Calculated properties

## an O vacancy with 2 N in place of 2 O beside it near the interface of amorphous HfO2 on monolayer WS2, 1.1 Å into the amorphous HfO2 from interface 1
HSE06+D3(BJ) results
remark: one site in one model; a metastable level; involves a charge at which two N have bonded as N2 or its anion; includes a wider rearrangement of the stack; this method missed its lab check
energy separation from the monolayer WS$_2$ VBM up to the (+2/+1) transition level: 1.58 eV